DFT results

TaCaRbO4 in No. 148 was studied in r²SCAN, where its density equals 4.34 g/cm³, its energy above competing phases equals 36 meV/atom and its cohesive energy equals 6.12 eV/atom. Within r²SCAN, AlCuK2F6 in No. 225 is found to have a density of 3.59 g/cm³, an energy above competing phases of 79 meV/atom and a cohesive energy of 4.47 eV/atom. SrPtS2 in C2/m was studied in GGA-PBE, where its density equals 5.88 g/cm³, its energy above competing phases equals 149 meV/atom and its cohesive energy equals 4.47 eV/atom. NiMg2BaH8 in No. 164 was studied in r2SCAN+rVV10, where its density equals 3.45 g/cm³, its energy above competing phases equals 41 meV/atom, its cohesive energy equals 2.79 eV/atom and its states at Fermi level equals 0.11 per eV per atom. AuLiS in No. 63 was studied in vdW-DF-cx, where its density equals 6.82 g/cm³ and its energy above competing phases equals 70 meV/atom. Within r2SCAN+rVV10, ordered PbTe0.5Se0.5 in No. 166 is found to have a density of 8.20 g/cm³, an energy above competing phases of 8 meV/atom and a cohesive energy of 3.42 eV/atom. AcPo in No. 225 was studied in r2SCAN+rVV10, where its density equals 9.13 g/cm³, its energy above competing phases equals -53 meV/atom, its cohesive energy equals 4.56 eV/atom and its states at Fermi level equals 0.68 per eV per atom. Pb6TlS7 in No. 148 was studied in GGA-PBEsol, where its density equals 7.79 g/cm³ and its states at Fermi level equals 0.29 per eV per atom. In2TiO5 in Imm2 was studied in GGA-PBE, where its density equals 5.32 g/cm³, its energy above competing phases equals 49 meV/atom and its cohesive energy equals 5.26 eV/atom. Experiment gives In2TiO5 (Pnma) a density of 6280 kg/m³, or 6.28 g/cm³. Sc2LiO3 in No. 65 was studied in r²SCAN, where its density equals 3.94 g/cm³, its energy above competing phases equals 26 meV/atom, its cohesive energy equals 6.24 eV/atom and its states at Fermi level equals 0.21 per eV per atom. SnFePd2 in No. 225 was studied in r²SCAN, where its density equals 10.17 g/cm³, its energy above competing phases equals 129 meV/atom, its cohesive energy equals 4.30 eV/atom and its states at Fermi level equals 0.55 per eV per atom. InCsGeTe4 in No. 5 was studied in r2SCAN+rVV10, where its density equals 4.94 g/cm³ and its cohesive energy equals 3.03 eV/atom. SrIF in No. 62 was studied in r²SCAN, where its density equals 4.58 g/cm³, its energy above competing phases equals 46 meV/atom and its cohesive energy equals 4.41 eV/atom. Nb2PTe2 in P-3m1 was studied in r2SCAN+rVV10, where its density equals 6.88 g/cm³, its energy above competing phases equals 36 meV/atom, its cohesive energy equals 5.16 eV/atom and its states at Fermi level equals 0.41 per eV per atom. SnMg2Se4 in No. 62 was studied in r²SCAN, where its density equals 4.52 g/cm³, its energy above competing phases equals 5 meV/atom and its cohesive energy equals 3.42 eV/atom. Within r2SCAN+rVV10, Na2Pt3Se4 in Fmmm is found to have a density of 7.76 g/cm³, a cohesive energy of 4.07 eV/atom and a states at Fermi level of 0.047 per eV per atom. Within r²SCAN, PtSnSe in Pca21 is found to have a density of 10.35 g/cm³, an energy above competing phases of -105 meV/atom and a cohesive energy of 4.46 eV/atom. Within r2SCAN+rVV10, SnTh in No. 225 is found to have a density of 8.91 g/cm³, a cohesive energy of 5.54 eV/atom and a states at Fermi level of 0.279 per eV per atom. RuFeNbLu in No. 216 was studied in r²SCAN, where its density equals 10.78 g/cm³, its cohesive energy equals 5.56 eV/atom and its states at Fermi level equals 0.533 per eV per atom. HoCsS2 in No. 194 was studied in r2SCAN+rVV10, where its density equals 5.34 g/cm³ and its energy above competing phases equals -106 meV/atom. Sn2BeF6 in No. 5 was studied in r2SCAN+rVV10, where its density equals 4.40 g/cm³, its energy above competing phases equals 32 meV/atom and its cohesive energy equals 4.56 eV/atom. NaCa2AuBi2 in P3m1 was studied in r²SCAN, where its density equals 7.17 g/cm³, its energy above competing phases equals 101 meV/atom, its cohesive energy equals 2.93 eV/atom and its states at Fermi level equals 0.02 per eV per atom. Within r²SCAN, ScKS2 in No. 166 is found to have a density of 2.67 g/cm³. Within r²SCAN, K2TlSbO3 in Cm is found to have a density of 4.45 g/cm³, an energy above competing phases of 80 meV/atom and a cohesive energy of 3.52 eV/atom.